At the PBEsol at r2SCAN's lattice level, a complex of Al replacing Mg and B replacing Mg in rock-salt MgO (charge +2, Cs symmetry) shows a mean bond length d_B–O from the defect B to its 3 nearest O atoms (78-atom host supercell, 1×1×1 k-mesh) of 1.413 Å and a mean bond length d_Al–O from the defect Al to its 4 nearest O atoms (78-atom host supercell, 1×1×1 k-mesh) of 1.952 Å.